Calculated properties

Calculations on an isolated system of one neutral hydrogen atom and one neutral krypton atom (lowest electronic state found, relative to the separate atoms) with scalar-relativistic PBE0 (remark: not checked against measurements) yield a two-body interaction energy at 1.2 Å separation of 4.831 eV, a two-body interaction energy at 1.3 Å separation of 3.540 eV, a two-body interaction energy at 1.4 Å separation of 2.625 eV, a two-body interaction energy at 1.5 Å separation of 1.961 eV, a two-body interaction energy at 1.6 Å separation of 1.471 eV and a two-body interaction energy at 1.8 Å separation of 0.836 eV.

With r²SCAN, we obtain for an O atom (bonded to 1 Ga and 3 Zn; 3.82 Å from the defect) at an O vacancy holding one H (charge -1; as H on metal; the missing O was bonded to 2 Ga and 2 Zn; nearest metals Ga at 1.5 Å, Ga at 1.6 Å, Zn at 1.9 Å, Zn at 2.4 Å and Zn at 2.9 Å) in a-Ga-Zn-O (cation ratio Ga:Zn = 1:1) (remark: such values missed their lab check; a learned potential made the glass; metals trap two of the electrons, and in HSE06 such forms are almost never as stable as charge +1) a nuclear quadrupole coupling constant C_Q of ¹⁷O of -3.74 MHz and an asymmetry η_Q of the quadrupole coupling tensor of 0.45.

With r2SCAN+rVV10, we obtain for In on As's site in monoclinic As2Se3 (P21/c) (on the 4e site with 3 Se neighbours at a mean 2.42 Å) a no. of unpaired electrons for defect charge 0 of 0.0.

With ωB97M-V/C-PCM//B3LYP-D4, we obtain for the aqueous cleavage of the Si-Si bond of Si(SiH3)(PH2)(OH)-SiH3 (a cluster model of silicon with phosphorus) by HF (3 further explicit waters, etchant at 1 mol/L, an alternative to the lowest path found, associative path) (remark: this method missed its lab check) a ΔG‡ at 25 °C (maximum rise in G from the reactants or any prior minimum) of 107.0 kJ mol⁻¹.

With rev-vdW-DF2, we obtain for the reaction RuCl2(CO)3(g) + 4 [AlH(CH3)2]2(g) → RuAl6(s) + 2 AlCl(g) + 3 CO(g) + 4 H2(g) + 16 CH3(g) (remark: this method missed its lab check, putting depositions too far uphill) a reaction energy (electronic) of 32.00 eV, a thermodynamic driving force as ΔG of reaction at 200 °C, each gas at 1 bar of 17.17 eV, a thermodynamic driving force as ΔG of reaction at 300 °C, each gas at 1 bar of 14.48 eV and a thermodynamic driving force as ΔG of reaction at 400 °C, each gas at 1 bar of 11.81 eV.

With PBE0-D3(BJ)//ωB97X-D3(BJ), we obtain for gaseous TiClBr (name: bromochlorotitanium) (remark: the singlet is spin-contaminated, so the true gap is probably about twice this) a singlet–triplet electronic energy gap (E_S − E_T) of 0.42 eV.

With RPBE//PBE0-D3(BJ), we obtain for the gas-phase reaction WBr5 → WBr4 + Br (remark: not checked against measurements; spin-orbit coupling is treated only roughly) a Δ_rH(298 K) of 185.7 kJ mol⁻¹.

Calculations on atomic Cl adsorbed on GaN(0001), with three Cl for every four top Ga atoms (coverage 0.95 per nm²) with r2SCAN+rVV10 (remark: the slab has an unscreened polarization field; at best metastable, as a reacted form is lower in r2SCAN+rVV10) yield a shortest Cl-Ga bond length between adsorbate and surface of 2.25 angstrom.